Simulation summary

SevenNet-l3i5 (machine-learned potential) predicts that monoclinic AgAsCl₆Na [C2] has an atomic volume of 26.6 Å3/atom.
SevenNet-l3i5 (machine-learned potential) gives monoclinic CuLuS₃Sn [P2₁/m] an atomic volume of 21.2 Å3/atom.